Computed values

a (11-20)-oriented YAlN2 surface (No. 166) (film thickness 4.8 Å) was studied in PBEsol, where its ionisation energy equals 3.26 eV.

Within PBEsol, a (100)-oriented KLaHf2O6 surface (No. 44) (film thickness 11.7 Å) is found to have an ionisation energy of 5.80 eV.

a (110)-oriented rock-salt caesium fluoride surface (No. 225) (film thickness 8.4 Å) was studied in HSE06@PBE, where its ionisation energy equals 6.85 eV.

Within HSE06@PBE, a (010)-oriented SnGeSi4 surface (No. 44) (8.0 Å film with H-terminated surfaces) is found to have an ionisation energy of 4.82 eV.

Within rSCAN, a sheet of ordered SnS1.5Se0.5 (No. 26) (thickness of 2 layers) (remark: doubtful) is found to have an ionisation energy of 6.48 eV.

A sheet of antimony tritelluride (Sb2Te3) (in-plane strain ε_xx = ε_yy = -0.5%) was studied in PBE, where its ionisation energy equals 4.80 eV.

Within PBEsol, a (100)-oriented YZnAsO surface (No. 129) (film thickness 7.9 Å) is found to have an ionisation energy of 3.70 eV.

The (111) surface of Mg2Pb (Fm-3m) (4.0 Å film) was studied in r²SCAN, where its ionisation energy equals 3.63 eV.

Within LDA, a sheet of ordered GaSe0.5S0.5 (No. 156) (thickness of 3 layers) (remark: doubtful) is found to have an ionisation energy of 5.11 eV.

As measured, SiO2 (amorphous) has an ionisation energy of 9.4 eV. a (001)-oriented α-cristobalite silicon dioxide surface (film thickness 8.6 Å) was studied in PBE+D3, where its ionisation energy equals 7.84 eV.

The (11-20) surface of InGa2Al2As5 (R3m) (8.2 Å film) was studied in PBE, where its ionisation energy equals 5.10 eV.

a (010)-oriented PtPdSe2S2 surface (No. 14) (film thickness 5.6 Å) was studied in HSE06@PBE, where its ionisation energy equals 5.61 eV.

a (0001)-oriented A-type yttrium(III) oxide surface (No. 164) (film thickness 17.4 Å) was studied in optB88-vdW, where its ionisation energy equals 6.42 eV.

Within PBEsol, a (11-20)-oriented ordered Ga0.5Al0.5Sb surface (No. 160) (film thickness 8.7 Å) is found to have an ionisation energy of 4.73 eV.

Within PBE, a (001)-oriented diamond cubic elemental silicon surface (No. 227) (5.4 Å film with H-terminated surfaces) is found to have an ionisation energy of 5.38 eV.

Within HSE06@PBE, a (11-20)-oriented anti-CdCl2-type cesium monoxide surface (No. 166) (film thickness 8.3 Å) is found to have an ionisation energy of 3.18 eV.